First-principles data

compound  space group  theory  net spin moment [μB per atom]
Sr<sub>5</sub>CaGe<sub>2</sub>H<sub>4</sub>  Amm2  r²SCANh  0.00
TiF<sub>2</sub>  Fm-3m  PBE  0.00
Tl<sub>3</sub>AsS<sub>4</sub>  I-43m  PBE  0.00
Ca<sub>2</sub>Gd  P-3m1  PBE  0.00
Tl2HgGeS4  I-42m  HSE06+D3  0.00
CsSnF<sub>3</sub>  P2<sub>1</sub>3  PBE  0.00
La<sub>2</sub>CuAuSe<sub>4</sub>  Pma2  r²SCAN+rVV10  0.00
SrLaCu<sub>2</sub>O<sub>4</sub>  I4/mmm  PBE  0.00